First-principles data

## Ag8In (space group I4/mmm, No. 139)
BLYP results
calculated VBM–CBM gap: 0.00 eV

## SrLaCu2Ge12 (space group I4/mmm, No. 139), under biaxial strain of +1% in the (100) plane, other dimensions fixed
r2SCAN results
calculated VBM–CBM gap: 0.00 eV